| compound | theory | remark | result |
|---|---|---|---|
| amorphous Sb40S30Se30 | r2SCAN with HSE06's shift | a learned potential made the glass | index of refraction (n) for 1550 nm light 3.038 |
| a-GeAsTeS (atomic ratio Ge:As:Te:S = 27:41:20:12) | r2SCAN with HSE06's shift | a learned potential made the glass | index of refraction (n) for 1550 nm light 3.976 |
| a-GeSbSe (atomic ratio Ge:Sb:Se = 16:35:49) | r2SCAN+rVV10 | a learned potential made the glass | gravimetric density 5.185 g/cm³; modulus of elasticity 24.3 GPa; mean coordination number (MCN) 2.73; average nearest-neighbor bond length 2.606 Å; formation energy -0.120 eV atom⁻¹ |
| amorphous C68B32 at 2.207 g/cm³ | r2SCAN+rVV10 | a learned potential made the glass | modulus of elasticity 268 GPa; mean coordination number (MCN) 3.50; average nearest-neighbor bond length 1.549 Å; formation energy 0.466 eV atom⁻¹; P -2.1 GPa |
| a-Si–Sr–O–N (38.6 at.% Si, 2.5 at.% Sr, 17.7 at.% O and 41.3 at.% N) | r2SCAN with HSE06's shift | a learned potential made the glass | theoretical Tauc gap 4.69 eV; index of refraction (n) for 633 nm light 1.863 |
| a-GeAsSeS (atomic ratio Ge:As:Se:S = 11.5:24:36.8:27.7) | hybrid DFT (HSE06) | a learned potential made the glass | theoretical band gap excluding tail states 2.57 eV |
| a-Si–La–Ti–O (17.7 at.% Si, 12.4 at.% La, 5.3 at.% Ti and 64.6 at.% O) | r2SCAN+rVV10 | a learned potential made the glass | gravimetric density 4.204 g/cm³; modulus of elasticity 83.8 GPa; cation coordination number (mean) 5.40; average nearest-neighbor bond length 2.103 Å; formation energy -3.34 eV atom⁻¹ |
| a-Si–Mg–B–O (21 at.% Si, 15.6 at.% Mg, 2.3 at.% B and 61.1 at.% O) | DFT (r2SCAN) | a learned potential made the glass | DC dielectric constant 6.09 |
| a-SiC2.2N0.8 (mass density 3.084 g cm⁻³) | r2SCAN+rVV10 | a learned potential made the glass | modulus of elasticity 342 GPa; mean coordination number (MCN) 3.52; average nearest-neighbor bond length 1.665 Å; formation energy 0.0200 eV atom⁻¹; P 9.8 GPa |
| a-Hf–Ta–Al–O (19.3 at.% Hf, 10 at.% Ta, 2.9 at.% Al and 67.8 at.% O) | DFT (r2SCAN) | a learned potential made the glass | DC dielectric constant 17.2 |
| a-Si–Mg–O–N (25.7 at.% Si, 14.5 at.% Mg, 47.9 at.% O and 12 at.% N) | r2SCAN+rVV10 | a learned potential made the glass | gravimetric density 2.791 g/cm³; modulus of elasticity 121 GPa; cation coordination number (mean) 4.32; average nearest-neighbor bond length 1.817 Å; formation energy -2.57 eV atom⁻¹ |
| a-SiSeS (atomic ratio Si:Se:S = 5:50:45) | r2SCAN with HSE06's shift | a learned potential made the glass | index of refraction (n) for 1550 nm light 2.299 |
| a-Si–B–O–N (34 at.% Si, 1.8 at.% B, 51.4 at.% O and 12.8 at.% N) | r2SCAN+rVV10 | a learned potential made the glass | gravimetric density 2.349 g/cm³; modulus of elasticity 88.1 GPa; cation coordination number (mean) 3.92; average nearest-neighbor bond length 1.642 Å; formation energy -2.47 eV atom⁻¹ |
| a-SbTeSe (atomic ratio Sb:Te:Se = 16:34:50) | r2SCAN+rVV10 | a learned potential made the glass | gravimetric density 5.251 g/cm³; modulus of elasticity 16.9 GPa; average nearest-neighbor bond length 2.651 Å; formation energy -0.00237 eV atom⁻¹ |
| amorphous Al56Si26Y18 oxide | hybrid DFT (HSE06) | a learned potential made the glass | theoretical E_g including tail states 5.20 eV |
| amorphous As42Te47.6Se10.4 | a learned potential | - | specific mass 5.203 g/cm³; atomic density (N) 31.21 atoms/nm³; average CN 2.528 |
| a-Si–Ta–O–N (28.7 at.% Si, 6.7 at.% Ta, 45.2 at.% O and 19.4 at.% N) | DFT (r2SCAN) | a learned potential made the glass | theoretical E_g including tail states 2.50 eV |
| a-SiB5.4N3.6 (mass density 2.648 g cm⁻³) | r2SCAN+rVV10 | a learned potential made the glass | modulus of elasticity 286 GPa; average nearest-neighbor bond length 1.653 Å; formation energy -0.545 eV atom⁻¹; P 3.8 GPa |
| a-SiTe (atomic ratio Si:Te = 33:67) | DFT (r2SCAN) | a learned potential made the glass | DC dielectric constant 10.6 |
| a-Al–Si–Y–O–N (26.7 at.% Al, 9.6 at.% Si, 7.4 at.% Y, 28.1 at.% O and 28.1 at.% N) | r2SCAN+rVV10 | a learned potential made the glass | gravimetric density 3.461 g/cm³; modulus of elasticity 166 GPa; cation coordination number (mean) 4.50; average nearest-neighbor bond length 1.946 Å; formation energy -2.28 eV atom⁻¹ |
| a-Zn–Ge–W–Ga–O (21.3 at.% Zn, 11.9 at.% Ge, 4 at.% W, 2.4 at.% Ga and 60.5 at.% O) | r2SCAN+rVV10 | a learned potential made the glass | gravimetric density 5.229 g/cm³; modulus of elasticity 70.7 GPa; cation coordination number (mean) 4.38; average nearest-neighbor bond length 1.902 Å; formation energy -1.77 eV atom⁻¹ |
| a-Si–P–O (24.4 at.% Si, 7.7 at.% P and 67.9 at.% O) | r2SCAN with HSE06's shift | a learned potential made the glass | theoretical Tauc gap 8.03 eV; index of refraction (n) for 633 nm light 1.485 |
| a-AsSbTe (atomic ratio As:Sb:Te = 26:24:50) | r2SCAN+rVV10 | a learned potential made the glass | gravimetric density 5.668 g/cm³; modulus of elasticity 21.5 GPa; mean coordination number (MCN) 2.67; average nearest-neighbor bond length 2.772 Å; formation energy 0.0522 eV atom⁻¹ |
| a-Si–B–O–N (33.6 at.% Si, 6.9 at.% B, 23.8 at.% O and 35.7 at.% N) | r2SCAN+rVV10 | a learned potential made the glass | gravimetric density 2.693 g/cm³; modulus of elasticity 169 GPa; cation coordination number (mean) 3.82; average nearest-neighbor bond length 1.670 Å; formation energy -1.67 eV atom⁻¹ |
| a-AgGeS (atomic ratio Ag:Ge:S = 18:20:62) | r2SCAN with HSE06's shift | a learned potential made the glass; this method failed a lab check: Tauc gap, between like materials | theoretical Tauc gap 1.86 eV |
| a-Si–B–Li–O (19 at.% Si, 15.6 at.% B, 2.6 at.% Li and 62.8 at.% O) | DFT (r2SCAN) | a learned potential made the glass | DC dielectric constant 3.96 |
| a-SiB6C9.667 (mass density 3.066 g cm⁻³) | r2SCAN with HSE06's shift | a learned potential made the glass; this method failed a lab check: refractive index | index of refraction (n) for 633 nm light 3.144 |
| amorphous As27Ge18Si14S41 | hybrid DFT (HSE06) | a learned potential made the glass | theoretical band gap excluding tail states 2.21 eV |
| a-Mg–Al–Ti–O (24.2 at.% Mg, 15.4 at.% Al, 4.4 at.% Ti and 56 at.% O) | a learned potential | - | specific mass 3.054 g/cm³; atomic density (N) 87.18 atoms/nm³; mean coordination number (CN) of cations 4.773 |
| a-Zr–Ti–Bi–O (17.2 at.% Zr, 10.3 at.% Ti, 6.9 at.% Bi and 65.5 at.% O) | r2SCAN+rVV10 | a learned potential made the glass | gravimetric density 5.851 g/cm³; modulus of elasticity 113 GPa; cation coordination number (mean) 6.15; average nearest-neighbor bond length 2.122 Å; formation energy -3.15 eV atom⁻¹ |
| a-Zr–Ti–Ba–O (17.9 at.% Zr, 10.7 at.% Ti, 7.1 at.% Ba and 64.3 at.% O) | DFT (r2SCAN) | a learned potential made the glass | DC dielectric constant 19.9 |
| amorphous Si56B44 oxynitride with 22% N | r2SCAN+rVV10 | a learned potential made the glass | gravimetric density 2.137 g/cm³; modulus of elasticity 64.8 GPa; cation coordination number (mean) 3.52; average nearest-neighbor bond length 1.556 Å; formation energy -2.32 eV atom⁻¹ |